First-principles data

With r²SCAN with HSE06 band edges, we obtain for a Mn-for-Hf substitution in Mg₂HfO₄ (C2/m) (growth conditions most conducive to defect formation) (remark: further charges may be stable) a ΔH_f (E_F = E_VBM + E_g/2) of 1.27 eV.
Calculations on La on Ba's site in BaSr2GaO4F (I4/mcm) (in the growth that favours it most) with r²SCAN with HSE06 band edges (remark: further charges may be stable) yield a ΔH_f (E_F = E_VBM + E_g/2) of 0.12 eV.
Calculations on a La-for-Ba substitution in double perovskite Ba₂CaTeO₆ (growth conditions most conducive to defect formation) with r²SCAN with HSE06 band edges (remark: further charges may be stable) yield a ΔH_f (E_F = E_VBM + E_g/2) of 0.55 eV.
With r²SCAN+rVV10 with HSE06 band edges, we obtain for a La-for-Ba substitution in hexagonal antiperovskite Ba₃SbN (growth conditions most conducive to defect formation) (remark: further charges may be stable) a ΔH_f (E_F = E_VBM + E_g/2) of -0.09 eV.
Calculations on interstitial Cd in MgCdSe₂ (R3m) (growth conditions most conducive to defect formation) with r²SCAN+rVV10 with HSE06 band edges (remark: further charges may be stable) yield a ΔH_f (E_F = E_VBM + E_g/2) of 0.76 eV.
Calculations on O on N's site in K-phase YSiO2N (C2/c) (site 8f at 0.1 0.34 0.12, in the growth that favours it most) with r²SCAN with HSE06 band edges (remark: By its imaginary polar vibration the perfect crystal would distort at 0 K, and these numbers are for the undistorted form) yield a ΔH_f (E_F = E_VBM + E_g/2) of -0.26 eV.
Calculations on Cl on O's site in Ba2Zr7O16 (R-3) (site 18f at 0.01 0.27 0.96, in the growth that favours it most) with r²SCAN with HSE06 band edges (remark: further charges may be stable) yield a ΔH_f (E_F = E_VBM + E_g/2) of 1.01 eV.
Calculations on interstitial H in Ba2GaGeN (P21/m) (in the growth that favours it most) with r²SCAN+rVV10 with HSE06 band edges yield a ΔH_f (E_F = E_VBM + E_g/2) of 0.39 eV.
Calculations on a Mg-for-Ga substitution in Ga₂GeO₅ (Cmcm) (growth conditions most conducive to defect formation) with r²SCAN with HSE06 band edges (remark: further charges may be stable) yield a ΔH_f (E_F = E_VBM + E_g/2) of 0.80 eV.
Calculations on Na on the K site in KNaSmTaO₅ (P4/nmm) (growth conditions most conducive to defect formation) with r²SCAN with HSE06 band edges yield a ΔH_f (E_F = E_VBM + E_g/2) of 0.59 eV.
Calculations on Cl on O's site in Ta2O5 (Cm) (site 2a at 0.59 0 0.37, in the growth that favours it most) with r²SCAN with HSE06 band edges (remark: further charges may be stable) yield a ΔH_f (E_F = E_VBM + E_g/2) of 0.38 eV.
Calculations on a Cl-for-O substitution in In₃GaO₆ (R3̄) (18f (0.02, 0.2, 0.4), growth conditions giving the lowest defect formation energy) with r²SCAN with HSE06 band edges (remark: further charges may be stable) yield a ΔH_f (E_F = E_VBM + E_g/2) of 0.09 eV.
With r²SCAN+rVV10 with HSE06 band edges, we obtain for interstitial Hg in Hg₂GeO₄ (Fddd) (equilibrated with the crystal's decomposition phases) (remark: further charges may be stable) a ΔH_f (E_F = E_VBM + E_g/2) of 1.46 eV.
With r²SCAN+rVV10 with HSE06 band edges, we obtain for Mn on Si's site in SiSeS (C2/m) (in the growth that favours it most) a ΔH_f (E_F = E_VBM + E_g/2) of 1.38 eV.
With r²SCAN with HSE06 band edges, we obtain for a F-for-O substitution in Ag₃NSeO₃ (R3c) (equilibrated with the crystal's decomposition phases) (remark: further charges may be stable) a ΔH_f (E_F = E_VBM + E_g/2) of 0.78 eV.
Calculations on N on O's site in Ba3(BO3)P (P63/mmc) (in the growth that favours it most) with r²SCAN with HSE06 band edges (remark: further charges may be stable) yield a ΔH_f (E_F = E_VBM + E_g/2) of 0.79 eV.
Calculations on a Pr-for-In substitution in In₂MoO₄(TeO₃)₂ (P2₁/c) (4e (0.03, 0.21, 0.19), under optimal growth conditions for forming this defect) with r²SCAN+rVV10 with HSE06 band edges yield a ΔH_f (E_F = E_VBM + E_g/2) of 0.68 eV.
With r²SCAN with HSE06 band edges, we obtain for interstitial H in Ba3MgTa2O9 (P-3m1) (in the growth that favours it most) a ΔH_f (E_F = E_VBM + E_g/2) of 0.74 eV.
Calculations on a vacant Hf site in Hf₃TiO₈ (P1̄) (2i site at (0.22, 0.29, 0.48), under the growth conditions most favorable for the defect) with r²SCAN with HSE06 band edges yield a ΔH_f (E_F = E_VBM + E_g/2) of 3.88 eV.
Calculations on a Cl-for-O substitution in BaSrO₂ (R3̄m) (growth conditions most conducive to defect formation) with r²SCAN with HSE06 band edges (remark: further charges may be stable) yield a ΔH_f (E_F = E_VBM + E_g/2) of -0.43 eV.
With r²SCAN with HSE06 band edges, we obtain for a Mg-for-Ga substitution in Sr₃Ga₄O₉ (P1̄) (2i site at (0.39, 0.17, 0.8), under the growth conditions most favorable for the defect) a ΔH_f (E_F = E_VBM + E_g/2) of 0.72 eV.
With r²SCAN with HSE06 band edges, we obtain for a Cd-for-Ag substitution in KAgO (I4/mmm) (growth conditions most conducive to defect formation) a ΔH_f (E_F = E_VBM + E_g/2) of 0.97 eV.
Calculations on a Fe-for-Nb substitution in Ba₄Nb₂TeO₁₂ (R3m) (at (0, 0, 0.29) on Wyckoff site 3a, growth optimized to form this defect) with r²SCAN with HSE06 band edges yield a ΔH_f (E_F = E_VBM + E_g/2) of 0.64 eV.
With r²SCAN with HSE06 band edges, we obtain for a Cr-for-Ta substitution in wolframite indium tantalate (P2/c) (growth conditions most conducive to defect formation) (remark: further charges may be stable) a ΔH_f (E_F = E_VBM + E_g/2) of 1.11 eV.